Calculations on the gas-phase reaction YCp3(OH2) → YCp3 + H2O with ωB97M-V//PBE0-D3(BJ) (remark: not checked against measurements) yield a bond dissociation enthalpy (BDE) at 298 K of 52.1 kJ mol⁻¹, a ΔG$_{rxn}$ at 298 K and 1 bar of 17 kJ mol⁻¹, a ΔG$_{rxn}$ at 500 K and 1 bar of -7 kJ mol⁻¹ and a ΔG$_{rxn}$ at 700 K and 1 bar of -30 kJ mol⁻¹.

Calculations on the gas-phase reaction SiMe3(SiCl3) → SiMe3 + SiCl3 with ωB97M-V//PBE0-D3(BJ) yield a bond dissociation enthalpy (BDE) at 298 K of 354.7 kJ mol⁻¹, a ΔG$_{rxn}$ at 298 K and 1 bar of 300 kJ mol⁻¹, a ΔG$_{rxn}$ at 500 K and 1 bar of 261 kJ mol⁻¹ and a ΔG$_{rxn}$ at 700 K and 1 bar of 222 kJ mol⁻¹.

Calculations on the gas-phase reaction P(NMe2)2 → P(NMe2) + NMe2 with ωB97M-V//PBE0-D3(BJ) (remark: not checked against measurements) yield a bond dissociation enthalpy (BDE) at 298 K of 266.3 kJ mol⁻¹, a ΔG$_{rxn}$ at 298 K and 1 bar of 217 kJ mol⁻¹, a ΔG$_{rxn}$ at 500 K and 1 bar of 182 kJ mol⁻¹ and a ΔG$_{rxn}$ at 700 K and 1 bar of 148 kJ mol⁻¹.

Calculations on the gas-phase reaction W(NtBu)2I2 → W(NtBu)2I + I with ωB97M-V//PBE0-D3(BJ) yield a bond dissociation enthalpy (BDE) at 298 K of 294.5 kJ mol⁻¹, a ΔG$_{rxn}$ at 298 K and 1 bar of 248 kJ mol⁻¹, a ΔG$_{rxn}$ at 500 K and 1 bar of 216 kJ mol⁻¹ and a ΔG$_{rxn}$ at 700 K and 1 bar of 183 kJ mol⁻¹.

Calculations on the gas-phase reaction Si(allyl)(NMe2)3 → Si(NMe2)3 + allyl with r2SCAN-D4//PBE0-D3(BJ) (remark: not checked against measurements) yield a bond dissociation enthalpy (BDE) at 298 K of 277.4 kJ mol⁻¹.

Calculations on the gas-phase reaction BH2(NEt2) → BH2 + NEt2 with ωB97M(2)//PBE0-D3(BJ) (remark: not checked against measurements) yield a bond dissociation enthalpy (BDE) at 298 K of 554.5 kJ mol⁻¹.

With CCSD(T)//PBE0-D3(BJ), we obtain for the gas-phase reaction Nb(NtBu)(NH2)3 → Nb(NtBu)(NH2)2 + NH2 (remark: not checked against measurements) a bond dissociation enthalpy (BDE) at 298 K of 389.8 kJ mol⁻¹.

Calculations on the gas-phase reaction AsMeCl2 → AsCl2 + Me with PBE0-D3(BJ) yield a bond dissociation enthalpy (BDE) at 298 K of 258.3 kJ mol⁻¹ and an entropy of reaction at 298 K and 1 bar of 157 J/(mol K).

Calculations on the gas-phase reaction Mg(NEtMe)2 → Mg(NEtMe) + NEtMe with ωB97M-V//PBE0-D3(BJ) (remark: not checked against measurements) yield a bond dissociation enthalpy (BDE) at 298 K of 296.8 kJ mol⁻¹, a ΔG$_{rxn}$ at 298 K and 1 bar of 241 kJ mol⁻¹, a ΔG$_{rxn}$ at 500 K and 1 bar of 201 kJ mol⁻¹ and a ΔG$_{rxn}$ at 700 K and 1 bar of 161 kJ mol⁻¹.

Calculations on the gas-phase reaction Mg(SiH3)2 → Mg(SiH3) + SiH3 with r2SCAN-D4//PBE0-D3(BJ) (remark: not checked against measurements) yield a bond dissociation enthalpy (BDE) at 298 K of 224.7 kJ mol⁻¹.

Calculations on the gas-phase reaction P(NMe2) → P + NMe2 with ωB97M(2)//PBE0-D3(BJ) (remark: not checked against measurements) yield a bond dissociation enthalpy (BDE) at 298 K of 282.9 kJ mol⁻¹.

Calculations on the gas-phase reaction RuCp(allyl)(CO) → Ru(allyl)(CO) + Cp with ωB97M-V//PBE0-D3(BJ) (remark: not checked against measurements; unsure, as CCSD(T) disagrees) yield a bond dissociation enthalpy (BDE) at 298 K of 425.7 kJ mol⁻¹, a ΔG$_{rxn}$ at 298 K and 1 bar of 358 kJ mol⁻¹, a ΔG$_{rxn}$ at 500 K and 1 bar of 312 kJ mol⁻¹ and a ΔG$_{rxn}$ at 700 K and 1 bar of 267 kJ mol⁻¹.

With ωB97M(2)//PBE0-D3(BJ), we obtain for the gas-phase reaction Zr(tBu)4 → Zr(tBu)3 + tBu (remark: not checked against measurements) a bond dissociation enthalpy (BDE) at 298 K of 262.7 kJ mol⁻¹.

With PBE0-D3(BJ), we obtain for the gas-phase reaction BH2(NH2) → BH2 + NH2 (remark: not checked against measurements) a bond dissociation enthalpy (BDE) at 298 K of 584.8 kJ mol⁻¹ and an entropy of reaction at 298 K and 1 bar of 160 J/(mol K).

Calculations on the gas-phase reaction GaF3(NH3) → GaF3 + NH3 with ωB97M-V//PBE0-D3(BJ) (remark: this method missed its lab check) yield a bond dissociation enthalpy (BDE) at 298 K of 150.7 kJ mol⁻¹, a ΔG$_{rxn}$ at 298 K and 1 bar of 111 kJ mol⁻¹, a ΔG$_{rxn}$ at 500 K and 1 bar of 83 kJ mol⁻¹ and a ΔG$_{rxn}$ at 700 K and 1 bar of 56 kJ mol⁻¹.

With r2SCAN-D4//PBE0-D3(BJ), we obtain for the gas-phase reaction GaEt3(SMe2) → GaEt3 + Me2S (remark: this method missed its lab check) a bond dissociation enthalpy (BDE) at 298 K of 59.3 kJ mol⁻¹.

Calculations on the gas-phase reaction AlMe2(OPh) → AlMe2 + OPh with ωB97M-V//PBE0-D3(BJ) (remark: not checked against measurements) yield a bond dissociation enthalpy (BDE) at 298 K of 433.6 kJ mol⁻¹, a ΔG$_{rxn}$ at 298 K and 1 bar of 384 kJ mol⁻¹, a ΔG$_{rxn}$ at 500 K and 1 bar of 347 kJ mol⁻¹ and a ΔG$_{rxn}$ at 700 K and 1 bar of 311 kJ mol⁻¹.

With r2SCAN-D4//PBE0-D3(BJ), we obtain for the gas-phase reaction Cu(NEt2) → Cu + NEt2 (remark: not checked against measurements) a bond dissociation enthalpy (BDE) at 298 K of 199.4 kJ mol⁻¹.

With ωB97M(2)//PBE0-D3(BJ), we obtain for the gas-phase reaction SiH3(NiPr2) → SiH3 + NiPr2 (remark: not checked against measurements) a bond dissociation enthalpy (BDE) at 298 K of 371.8 kJ mol⁻¹.

With r2SCAN-D4//PBE0-D3(BJ), we obtain for the gas-phase reaction TeCl(OMe) → TeCl + OMe (remark: not checked against measurements; spin-orbit coupling is treated only roughly) a bond dissociation enthalpy (BDE) at 298 K of 201.5 kJ mol⁻¹.

Calculations on the gas-phase reaction TaI4 → TaI3 + I with r2SCAN-D4//PBE0-D3(BJ) yield a bond dissociation enthalpy (BDE) at 298 K of 300.9 kJ mol⁻¹.

With ωB97M-V//PBE0-D3(BJ), we obtain for the gas-phase reaction SnMe3(SiCl3) → SnMe3 + SiCl3 a bond dissociation enthalpy (BDE) at 298 K of 293.9 kJ mol⁻¹, a ΔG$_{rxn}$ at 298 K and 1 bar of 241 kJ mol⁻¹, a ΔG$_{rxn}$ at 500 K and 1 bar of 202 kJ mol⁻¹ and a ΔG$_{rxn}$ at 700 K and 1 bar of 164 kJ mol⁻¹.

Calculations on the gas-phase reaction BMe2I → BMeI + Me with PBE0-D3(BJ) (remark: not checked against measurements) yield a bond dissociation enthalpy (BDE) at 298 K of 423.9 kJ mol⁻¹ and an entropy of reaction at 298 K and 1 bar of 165 J/(mol K).

Calculations on the gas-phase reaction CuBr → Cu + Br with ωB97M-V//PBE0-D3(BJ) yield a bond dissociation enthalpy (BDE) at 298 K of 320.3 kJ mol⁻¹, a ΔG$_{rxn}$ at 298 K and 1 bar of 293 kJ mol⁻¹, a ΔG$_{rxn}$ at 500 K and 1 bar of 273 kJ mol⁻¹ and a ΔG$_{rxn}$ at 700 K and 1 bar of 254 kJ mol⁻¹.

With r2SCAN-D4//PBE0-D3(BJ), we obtain for the gas-phase reaction Ti(iPr)(NMe2)3 → Ti(NMe2)3 + iPr a bond dissociation enthalpy (BDE) at 298 K of 222.9 kJ mol⁻¹.

Calculations on the gas-phase reaction SeCl → Se + Cl with PBE0-D3(BJ) yield a bond dissociation enthalpy (BDE) at 298 K of 273.9 kJ mol⁻¹ and an entropy of reaction at 298 K and 1 bar of 97 J/(mol K).

Calculations on the gas-phase reaction Si(tBu)F3 → SiF3 + tBu with r2SCAN-D4//PBE0-D3(BJ) yield a bond dissociation enthalpy (BDE) at 298 K of 344.7 kJ mol⁻¹.

Calculations on the gas-phase reaction InF3(PMe3) → InF3 + PMe3 with ωB97M-V//PBE0-D3(BJ) (remark: this method missed its lab check) yield a bond dissociation enthalpy (BDE) at 298 K of 151.5 kJ mol⁻¹, a ΔG$_{rxn}$ at 298 K and 1 bar of 112 kJ mol⁻¹, a ΔG$_{rxn}$ at 500 K and 1 bar of 82 kJ mol⁻¹ and a ΔG$_{rxn}$ at 700 K and 1 bar of 53 kJ mol⁻¹.

Calculations on the gas-phase reaction SiMe3(NMe2) → SiMe3 + NMe2 with ωB97M(2)//PBE0-D3(BJ) (remark: not checked against measurements) yield a bond dissociation enthalpy (BDE) at 298 K of 404.1 kJ mol⁻¹.

With CCSD(T)//PBE0-D3(BJ), we obtain for the gas-phase reaction Ge(NH2)2(NMe2)2 → Ge(NH2)(NMe2)2 + NH2 (remark: not checked against measurements) a bond dissociation enthalpy (BDE) at 298 K of 367.1 kJ mol⁻¹.

With r2SCAN-D4//PBE0-D3(BJ), we obtain for the gas-phase reaction B(NiPr2)3 → B(NiPr2)2 + NiPr2 (remark: not checked against measurements) a bond dissociation enthalpy (BDE) at 298 K of 349.9 kJ mol⁻¹.

Calculations on the gas-phase reaction Si(SiMe3)Cl3 → SiCl3 + SiMe3 with r2SCAN-D4//PBE0-D3(BJ) yield a bond dissociation enthalpy (BDE) at 298 K of 318.8 kJ mol⁻¹.